Calculated properties

At the DFT (PBE) level, tetragonal Na4MgTe2Cl2 in I4/mmm, #139 shows a formation enthalpy of -1.18 eV/atom.
At the PBE+D3(BJ) level, an atomically thin sheet of monoclinic As2Se3 in C2/m, #12 (layer number N = 1) shows a formation enthalpy of -0.02 eV/atom.
According to rev-vdW-DF2, a sheet of rhombohedral graphite (C) in R-3m (3 layers) has a cleavage energy of 0.39 J m-2.
At the DFT (PBEsol) level, hexagonal LiBaPdH3 in P6_3/mmc, #194 shows a direction-averaged hole mass m_h (harmonic mean) of 0.471 m_e, a Voigt–Reuss–Hill shear modulus of 19.64 GPa, a Hill Young's modulus E_H of 51.30 GPa, a C11 of 83.29 GPa, a C12 of 38.08 GPa and a C13 of 8.52 GPa.